* gas-phase dissociation RuEt(CO)2 → Ru(CO)2 + C2H5: CCSD(T)//ωB97X-D3(BJ) (remark: not checked against measurements) bond dissociation energy at 0 K 2.49 eV
* the gas-phase dissociation SbH2Et → SbH2 + C2H5: CCSD(T)//ωB97X-D3(BJ) (remark: not checked against measurements) bond dissociation energy at 0 K 2.25 eV
* reaction SnCl₂(NH₂)(g) → SnCl(NH₂)(g) + Cl(g): PBE0-D3(BJ)//ωB97X-D3(BJ) (remark: not checked against measurements) bond dissociation energy at 0 K 2.03 eV
* Ge(OH)₂ + OH dissociation channel of the isolated Ge(OH)₃ molecule: r2SCAN-D4//ωB97X-D3(BJ) (remark: not checked against measurements) bond dissociation energy at 0 K 2.17 eV
* the gas-phase dissociation AlMe3(SMe2) → AlMe3 + Me2S: CCSD(T)//ωB97X-D3(BJ) (remark: not checked against measurements) bond dissociation energy at 0 K 0.73 eV
* reaction WOBr₃(g) → WBr₃(g) + O(g): ωB97M-V//ωB97X-D3(BJ) (remark: not checked against measurements) bond dissociation energy at 0 K 6.90 eV
* Rh(SiH₃)(CO) + CO dissociation channel of the isolated Rh(SiH₃)(CO)₂ molecule: PBE0-D3(BJ)//ωB97X-D3(BJ) (remark: not checked against measurements) bond dissociation energy at 0 K 1.63 eV
* reaction NbOF₂(g) → NbOF(g) + F(g): PBE0-D3(BJ)//ωB97X-D3(BJ) (remark: not checked against measurements) bond dissociation energy at 0 K 6.22 eV
* reaction MgCl(SH)(g) → Mg(SH)(g) + Cl(g): PBE0-D3(BJ)//ωB97X-D3(BJ) (remark: not checked against measurements) bond dissociation energy at 0 K 4.63 eV
* IrCl(CO)₂ + CO dissociation channel of the isolated IrCl(CO)₃ molecule: PBE0-D3(BJ)//ωB97X-D3(BJ) (remark: not checked against measurements) bond dissociation energy at 0 K 1.56 eV
* reaction CClBr₃(g) → CBr₃(g) + Cl(g): r2SCAN-D4//ωB97X-D3(BJ) (remark: not checked against measurements) bond dissociation energy at 0 K 2.72 eV
* the gas-phase dissociation NiOF → NiF + O: PBE0-D3(BJ)//ωB97X-D3(BJ) (remark: not checked against measurements) bond dissociation energy at 0 K 3.98 eV
* reaction SnCl₃I(g) → SnCl₃(g) + I(g): CCSD(T)//ωB97X-D3(BJ) (remark: not checked against measurements) bond dissociation energy at 0 K 2.43 eV
* the gas-phase dissociation MoCl2(NCMe) → MoCl(NCMe) + Cl, NCMe: acetonitrile: ωB97M-V//ωB97X-D3(BJ) (remark: not checked against measurements; a ground state's spin is unsure) bond dissociation energy at 0 K 4.20 eV
* bond breaking in a free RhF molecule to give neutral Rh and F atoms: ωB97M-V//ωB97X-D3(BJ) (remark: not checked against measurements; a ground state's spin is unsure; an atom's spin-orbit lowering may be too small) bond dissociation energy at 0 K 4.23 eV
* reaction Ge(GeH₃)Cl₃(g) → Ge(GeH₃)Cl₂(g) + Cl(g): r2SCAN-D4//ωB97X-D3(BJ) (remark: not checked against measurements) bond dissociation energy at 0 K 3.78 eV
* the gas-phase dissociation SiH2BrI → SiH2Br + I: CCSD(T)//ωB97X-D3(BJ) (remark: not checked against measurements) bond dissociation energy at 0 K 3.08 eV
* the gas-phase dissociation MeNHNH2 → CH3NHNH + H, parent molecule: methylhydrazine: PBE0-D3(BJ)//ωB97X-D3(BJ) (remark: not checked against measurements) bond dissociation energy at 0 K 3.24 eV
* the gas-phase dissociation BH2(iPr) → BH2 + iPr: CCSD(T)//ωB97X-D3(BJ) (remark: not checked against measurements) bond dissociation energy at 0 K 4.17 eV
* SeCl + NCO dissociation channel of the isolated SeCl(NCO) molecule: r2SCAN-D4//ωB97X-D3(BJ) (remark: not checked against measurements) bond dissociation energy at 0 K 2.41 eV
* reaction CClBrI₂(g) → CClI₂(g) + Br(g): CCSD(T)//ωB97X-D3(BJ) (remark: not checked against measurements) bond dissociation energy at 0 K 2.19 eV
* the gas-phase dissociation Cu(NEt2) → Cu + NEt2: B2GP-PLYP-D3(BJ)//ωB97X-D3(BJ) (remark: not checked against measurements) bond dissociation energy at 0 K 2.03 eV
* gas-phase dissociation SiCl3(acac) → SiCl3 + acac, acac: acetylacetonato: r2SCAN-D4//ωB97X-D3(BJ) (remark: not checked against measurements) bond dissociation energy at 0 K 3.93 eV
* gas-phase dissociation SiH3(CH2SiMe3) → SiH3 + CH2SiMe3: B2GP-PLYP-D3(BJ)//ωB97X-D3(BJ) (remark: not checked against measurements) bond dissociation energy at 0 K 3.71 eV